optB86b-vdW on r²SCAN geometries run on HfC (Fm-3m), interstitial Sb (remark: not checked against measurements; it pushes an atom of C off its site) finished: solution energy (against bulk Sb) = 9.64 eV
r²SCAN run on an N vacancy near the interface of Al2SiO5 on GaN(0001), 0.8 Å into the GaN from interface 2, the N face, (000-1), of GaN against Al2SiO5 (remark: one site in one model; includes a wider rearrangement of the stack; the same calculation in HSE06 missed its lab check) finished: transition level above valence band of GaN (+3/+1) = 0.18 eV
r²SCAN on HSE06 geometries run on hexagonal La₂O₃ (P3̄m1), point defect Zr_La, charge 0, spin 1/2, about Cs symmetry, nucleus: La with 7 O at 2.32 to 2.79 Å, 3.72 Å from the atom with the most spin (remark: this charge is never the stable one) finished: net spin on the atom (in its Voronoi cell) = 0.010 electrons
r²SCAN+rVV10 run on cluster of 3 Mn atoms on the bare TiC(100) surface, energetically best arrangement flat on the substrate finished: shortest Mn-Mn distance within the cluster = 2.55 Å, shortest distance to a surface C atom = 1.98 Å, net Bader charge on the cluster = 1.07 e, net Hirshfeld spin moment on the cluster = 3.5 μB, adhesion energy against the free cluster frozen in this shape (positive if bound) = 6.11 eV
RPBE//rev-vdW-DF2 run on surface dissociation step CH₃C(CH)NH₂* + * → CH₃C(C)NH₂* + H* on Co/Si-terminated CoSi₂(110) finished: activation barrier from the adsorbed reactant = 1.12 eV
r²SCAN run on Cr at the Cu(111)/Ru(0001) coincidence interface, 1 solute per 0.72 nm², 13:12 surface unit cell match, twist angle 16.1°, Ru strain -2.7% and -2.7% (remark: this method missed its lab check; an idealized interface, with no sites tried inside the Ru; the conductor would break within itself first) finished: Rice-Wang change in the work of separation per solute atom (negative if embrittling) (solute on the Ru fracture surface) = 0.31 eV, change in the work of separation per area (solute on the Ru fracture surface) = 0.07 J/m²
r²SCAN run on Zr at the fcc Rh Σ5 (310)[001] symmetric tilt GB, solute swapped for a Rh atom 2.3 Å from the plane of the boundary, one per 0.91 nm² of boundary area (remark: this method missed its lab check) finished: segregation energy from a substitutional site in bulk Rh (negative if bound) = -0.32 eV
HSE run on HfZrO4 (Pc), F on O's site next to La on Hf's site, an ordered alloy, in its lowest form at each charge (remark: not checked against measurements) finished: relaxation volume (charge -2, Fermi level at the valence band top) = 18.4 Å³, relaxation volume (charge -2, Fermi level at the conduction band bottom) = 14.9 Å³, slope of the formation energy with tensile biaxial strain in the (001) plane (charge -2, Fermi level at the valence band top) = -256 meV/%, slope of the formation energy with tensile strain under uniaxial stress along [100] (charge -2, Fermi level at the valence band top) = -40 meV/%
r²SCAN run on amorphous ternary oxide containing indium and gallium in a mole ratio of 1 to 5, O atom (bonded to 3 Ga; 2.83 Å from the defect) at interstitial H (charge -1; as H on metal; nearest metals Ga at 1.5 Å, In at 2.3 Å, Ga at 2.3 Å, Ga at 3.5 Å and Ga at 3.5 Å) (remark: not checked against measurements; a learned potential made the glass; usually not the lowest form at this charge; includes a lasting rearrangement of the glass; without the cell's charged background, about 0.2 eV higher per unit of positive charge; with the core hole its sign may differ) finished: initial-state O 1s binding-energy shift (relative to its element's mean in the defect-free film) = 0.01 eV, initial-state O 1s binding-energy shift (relative to the same atom without the defect) = -0.08 eV
GGA-PBEsol run on diffusion of the pair of substitutional Ta and a vacancy on Al sites along the Σ5 (310)[001] symmetric tilt grain boundary in L12 Al3Sc (remark: not checked against measurements) finished: migration barrier (along [001]) = 2.01 eV, migration barrier (along [1-30]) = 3.69 eV, migration barrier in the easiest direction minus the bulk's = 0.52 eV, migration barrier in the easiest direction minus the bulk's, plus the segregation energy = -1.91 eV
r²SCAN run on nitrogen vacancy near the interface of silicon (001) with Si₂N₂O, Si side of interface 1, 0.2 Å in, site bound to 3 Si (remark: one site in one model; the defect moves or rebonds away from this site; the same calculation in HSE06 missed its lab check) finished: transition level above valence band of Si (+1/0) = 0.34 eV
HSE run on Si dangling bond (Ge, O, Si back bonds) near the interface in HfO₂/SiO₂/Si₀.₅Ge₀.₅(001) strained to match Si, 0.7 Å into the Si0.5Ge0.5 from interface 1, the upper (001) face of Si0.5Ge0.5 against SiO2, total charge 0, reaction: Si• + NH3 → Si-NH2 + H (remark: one path at one site in one model; the released atom ends up bonded, not free; more than one step, with one saddle converged; not checked against measurements) finished: reverse barrier = 1.49 eV
HISS run on diamond cubic Si, (Sb_Si + Bi_Si) complex, total magnetic moment 1 μB for q = +1 and 0 μB for q = 0 (remark: it has rearranged away from the named sites; the pair isn't bound at some charges; one vibration describes it poorly; such values missed their lab check) finished: Huang Rhys factor (charge +1, from the geometry of charge 0) = 53, effective phonon energy (charge +1, along the +1/0 configuration coordinate) = 9 meV, effective phonon energy (charge 0, along the +1/0 configuration coordinate) = 9 meV, emission width at 0 K (hole capture at charge 0) = 0.12 eV
optB88-vdW//rev-vdW-DF2 run on MoO₂Cl₂* → MoOCl₂* + O* on the Si-terminated tetragonal MoSi₂(112) surface with 6.5 CH₃/nm² preadsorbed, slab cell with a surface area of 1.24 nm² (remark: the same calculation in rev-vdW-DF2 missed its lab check on clean surfaces' barriers; the layer has a lower arrangement that the search missed; the surface itself rearranges; the layer rearranges into a higher form than its reference, and a lower one may exist; may include a further rebuilding of the surface) finished: energy of the transition state relative to the gas-phase reactant = -2.11 eV, energy of the transition state less that on the clean surface, both relative to the gas = 0.44 eV
r²SCAN+rVV10 run on GeS₂ (amorphous), reaction S-S + CH3OH → S-OCH3 + H-S of one molecule with one S-S bond, at one 2.06 Å bond picked for a low transition state, with the attacked S bonded to 1 S and 1 Ge, and the leaving S to 1 S and 1 Ge at an angle of 93° to the bond, at the transition state (remark: a learned potential made the glass; other bonds change too; the highest of 2 saddles; a higher saddle may lie on the way) finished: Bader charge of the attacked S = -0.25 e, Bader charge of the leaving S = -0.69 e, Bader charge of the molecule's O = -1.14 e, Bader charge of the transferred H = 0.42 e
DLPNO-CCSD(T)/CBS//B3LYP-D4 plus ωB97M-V/SMD solvation run on Si-O bond cleavage in Si(OH)F₂-OH by H₂F₃⁻ in aqueous solution, 3 additional explicit H₂O, etchant at 1 mol L⁻¹, associative reaction path (remark: this method missed its lab check) finished: Gibbs energy of the product complex relative to the separated reactants (25 °C) = -61.9 kJ/mol